compound; symmetry; system; functional; calculated band gap [eV]; experiment
rock-salt PbSe; Fm-3m; at 4 GPa; rVV10; 0.2; PbSe (cubic, Fm-3m) at ambient pressure: band gap 0.27 eV (300 K)